First-principles data

## AlGaP2/Si heterojunction with cation–Si interface bonds and +1% strain in the Si
Our DFT code (r²SCAN) results
remark: positive if it keeps its carrier in the second material
offset between the valence band maxima: 1.15 eV
CBM offset: 0.0845 eV

## layer of GaIn3P4 on +0%-strained GaAs, starting with the cation plane
Our DFT code (r²SCAN) results
remark: positive if it keeps its carrier in the second material
offset between the valence band maxima: 0.245 eV
CBM offset: 0.180 eV

## AlIn3As4/AlGa3Sb4 heterostructure with an anion-first interface and +0% strain in AlGa3Sb4
HSE06 with PBE spin-orbit shift and PBE potential alignment results
remark: positive if it keeps its carrier in the second material
offset between the valence band maxima: 0.493 eV
CBM offset: -0.684 eV

## InAs on GaInSb2 at +0.25% strain, cation first
VASP (LAK) results
remark: positive if it keeps its carrier in the second material
offset between the valence band maxima: 0.492 eV
CBM offset: -0.499 eV

## layer of In2PSb on −0.65%-strained InAs, starting with the cation plane
VASP (PBE) results
remark: positive if it keeps its carrier in the second material
offset between the valence band maxima: -0.266 eV
CBM offset: 0.310 eV

## Al4AsSb3 on In2PAs at +0.9% strain, cation first
Our DFT code (LDA) results
remark: positive if it keeps its carrier in the second material
offset between the valence band maxima: -0.149 eV
CBM offset: 0.901 eV

## layer of Mg2ZnCdSe4 on +0.9%-strained GaInAs2, starting with the cation plane
VASP (LAK) results
remark: positive if it keeps its carrier in the second material
offset between the valence band maxima: 1.66 eV

## layer of AlSb on +1.45%-strained GaSb, starting with the cation plane
HSE06 with PBE spin-orbit shift and PBE potential alignment results
remark: positive if it keeps its carrier in the second material
offset between the valence band maxima: 0.452 eV
CBM offset: 0.599 eV

## layer of MgZnCd2Se4 on −2%-strained GaInAs2, starting with the cation plane
VASP (LAK) results
remark: positive if it keeps its carrier in the second material
offset between the valence band maxima: 1.49 eV
CBM offset: -0.247 eV

## layer of AlSb on +0.9%-strained In2PAs, starting with the cation plane
HSE06 with PBE spin-orbit shift and PBE potential alignment results
remark: positive if it keeps its carrier in the second material
offset between the valence band maxima: -0.425 eV
CBM offset: 1.05 eV

## layer of Al2AsSb on −1.2%-strained Ge3Sn, starting with the cation plane
Our DFT code (PBE) results
remark: positive if it keeps its carrier in the second material
offset between the valence band maxima: 0.989 eV
CBM offset: 0.473 eV

## Al3InP3As/Ge heterojunction with cation–Ge interface bonds and −1.6% strain in the Ge
VASP (LAK) results
remark: positive if it keeps its carrier in the second material
offset between the valence band maxima: 1.62 eV
CBM offset: -0.255 eV

## In4PAs3 on AlIn3As4 at +0.25% strain, cation first
VASP (PBE) results
remark: positive if it keeps its carrier in the second material
offset between the valence band maxima: -0.0986 eV
CBM offset: -0.204 eV

## layer of MgCdSe2 on +0.8%-strained In2PAs, starting with the cation plane
VASP (LAK) results
remark: positive if it keeps its carrier in the second material
offset between the valence band maxima: 1.42 eV
CBM offset: -0.0292 eV

## layer of In2PSb on +0.1%-strained GaSb, starting with the cation plane
Our DFT code (r²SCAN) results
remark: positive if it keeps its carrier in the second material
offset between the valence band maxima: 0.234 eV
CBM offset: -0.470 eV

## layer of AlGaAs2 on +0%-strained GaAs, starting with the cation plane
VASP (LAK) results
remark: positive if it keeps its carrier in the second material
offset between the valence band maxima: 0.300 eV
CBM offset: 0.0828 eV